CsSbTe2 [R3m]
functional: GGA-PBEsol
remark: doubtful
hole mass (harmonic mean over directions): 1.358 m_e

VClBr3 [Pmn21], at 2 GPa
functional: LDA+U
largest spin moment on one atom: 1.068 μB

AgIr$_2$In$_3$ [P4/mmm], in the unit cell of Cd$_3$Ir$_2$Ag
functional: HSE
density of states within about 0.2 eV of the Fermi level: 0.422 states/eV per atom

AlGa$_4$PSb$_4$ [R3m]
functional: r²SCAN
lattice constant a: 4.254 Å
lattice constant c: 52.12 Å
density: 5.026 g/cm³
mean distance to the nearest neighbour: 2.566 Å

Al$_9$CuRu$_2$ [P-3m1]
functional: WC
volume: 14.4 Å³/atom

ordered HgS0.25Se0.25Te0.5 [I-42m]
functional: HSE12+SOC
remark: doubtful: the k-points may have missed a band edge, or a crossing of bands
calculated smallest direct gap: 0.179 eV

BaSr2Cu [P4mm]
functional: r²SCAN
resistivity times mean free path, ρλ (along c): 25.87 10⁻¹⁶ Ω m²

Ga$_3$In$_4$P$_3$As$_4$ [R3m]
functional: PET-OMat-S (machine-learned potential)
shear modulus (Hill average): 30.68 GPa
Young's modulus (Hill average): 77.85 GPa
elastic constant C11: 100.6 GPa
elastic constant C12: 36.25 GPa
elastic constant C13: 29.03 GPa
elastic constant C33: 115.3 GPa

Ru$_6$Nb$_3$TaLa$_2$ [I4mm]
functional: PET-OMat-S (machine-learned potential)
elastic Debye temperature: 286.5 K

ZrTi$_5$ [P-62m], in the unit cell of Ti$_5$Ta
functional: HSEsol+SOC
density of states within about 0.2 eV of the Fermi level: 0.618 states/eV per atom

AlKSiO$_4$ [I-4], under biaxial strain of +1.2% in the (110) plane
functional: MACE-MPA-0 (machine-learned potential)
energy relative to the unstrained cell: 1.463 meV/atom
mean in-plane stress, positive in tension: 1.210 GPa

ScLiK$_2$Br$_6$ [I4/m]
functional: r²SCAN
lattice constant a: 7.353 Å
lattice constant c: 10.98 Å
density: 3.412 g/cm³
mean distance to the nearest neighbour: 2.802 Å
mean distance from Br to its 2 nearest neighbours: 2.695 Å

IrAlLi$_2$O$_4$ [P2/m], under biaxial strain of -2% in the (100) plane
functional: r²SCAN
lowest optical phonon at the zone centre (negative if imaginary): 154.3 cm⁻¹
mean electronic relative permittivity: 4.112
long-wavelength refractive index (mean over directions): 2.028

Au$_3$La$_3$Sb$_2$AsH$_3$ [R3]
functional: r²SCAN
hole mass (harmonic mean over directions): 0.183 m_e
highest zone-centre vibration of the computed cell: 1332 cm⁻¹
energy of mixing from LaAuAsH and LaAuSbH in the P3m1 structure: 2.645 meV/atom

GaGe [Cm]
functional: r²SCAN
mean distance from the Ga site to its first shell of neighbours: 2.659 Å

Sn$_2$Sc$_6$C [P-3m1]
functional: r2SCAN+rVV10
formation energy: -0.72 eV/atom

LaSrSb2As2 [Amm2]
functional: GGA-PBEsol
calculated band gap: 0.00 eV

Ag$_2$SrSe$_2$ [P-3m1]
functional: vdW-DF2
hole mass (harmonic mean over directions): 0.180 m_e
shear modulus (Hill average): 12.93 GPa
Young's modulus (Hill average): 35.08 GPa
elastic constant C11: 64.14 GPa
elastic constant C12: 29.44 GPa

H$_2$GaBr$_5$ [P1]
functional: optB88-vdW
lowest optical phonon at the zone centre (negative if imaginary): 37.47 cm⁻¹

MoAs (molybdenum monoarsenide) [P4/nmm], in the unit cell of MoSi
functional: GGA-PBEsol
lowest optical phonon at the zone centre (negative if imaginary): 170.1 cm⁻¹
resistivity from phonons at 300 K (in the basal plane): 11.36 μΩ cm
resistivity from phonons at 300 K (along c): 13.84 μΩ cm
electron-phonon coupling constant λ: 0.419
electrons' mean free path at 300 K: 7.698 nm

LiB (lithium monoboride) [P6$_3$/mmc]
functional: HSE
calculated band gap: 0.00 eV

ZrMg$_6$S$_8$ [Fm-3m]
functional: G0W0+BSE
binding energy of the lowest direct exciton: 0.508 eV
energy of the lowest bright exciton: 3.308 eV
refractive index at 589 nm with excitons: 2.449

Mg6Al2N [Fm-3m], on the lattice of Mg6In2N
functional: HSE
density of states within about 0.2 eV of the Fermi level: 0.402 states/eV per atom

GaAlN2 [P4/nmm]
functional: PBEsol on HSE06 bands + spin-orbit coupling
hole mobility at 300 K (in the basal plane): 122.2 cm²/(V s)
hole mobility at 300 K (along c): 150.9 cm²/(V s)
hole mobility at 300 K (in the strained plane, on average): 122.2 cm²/(V s)
hole mobility at 300 K (normal to the strained plane): 150.9 cm²/(V s)
experiment: Al0.5Ga0.5N (alloy, wurtzite, P63mc): hole mobility 2.7 cm²/(V s) (film, 2.2e+17 carriers per cm³, p-type, Mg-doped, on AlN/sapphire template)

Mo$_2$Nb$_3$ [I4/mmm]
functional: GGA-PBEsol
remark: without LO-TO splitting
highest zone-center phonon frequency: 241 cm-1

Cu$_4$CaP$_2$ [R-3m], in the unit cell of CaCu$_4$As$_2$
functional: HSE
density of states within about 0.2 eV of the Fermi level: 0.062 states/eV per atom

AlZn$_2$Au$_3$ [Cmmm]
functional: PBEsol+D3(BJ)
remark: doubtful: it includes the strain energy of another functional's geometry
formation energy: -0.28 eV/atom

GaTi$_2$In$_3$Pd$_6$ [Cmmm]
functional: SOGGA11
formation energy: -0.58 eV/atom

ZnBeS$_2$ [I-42d]
functional: GGA-PBEsol
elastic Debye temperature: 482.4 K

RuIrCaGe$_2$ [I-4m2]
functional: PBEsol+SOC
density of states within about 0.2 eV of the Fermi level: 0.498 states/eV per atom

KAg2AlF6 [Fm-3m]
functional: PET-MAD-S 1.6 (machine-learned potential)
lowest optical phonon at the zone centre (negative if imaginary): -159.8 cm⁻¹

ZrCuIn [P63mc]
functional: mBEEF
density of states within about 0.2 eV of the Fermi level: 0.275 states/eV per atom